{"compound": "GaInSb2", "space_group": "Pmc2_1", "system": "Al_{In}, 1 out of 8", "method": "PBEsol", "calculated gap between filled and empty levels [eV]": 0.000}
{"compound": "cristobalite-type GeO2", "space_group": "P4_12_12", "system": "Pt_{Ge}, 1 out of 8", "method": "DD-RSH-CAM", "calculated gap between filled and empty levels [eV]": 4.699, "net spin moment of the cell [μB]": 2, "largest spin moment on one atom [μB]": 0.900}
{"compound": "monoclinic KLuO8W2", "system": "V_{Lu}^{×}, 48 atoms/cell", "method": "HSE06", "calculated gap between filled and empty levels [eV]": 0.329, "net spin moment of the cell [μB]": 1, "largest spin moment on one atom [μB]": 0.701}
{"compound": "Ga2In6SSe7", "space_group": "P3m1", "method": "rVV10", "calculated gap between filled and empty levels [eV]": 0.077}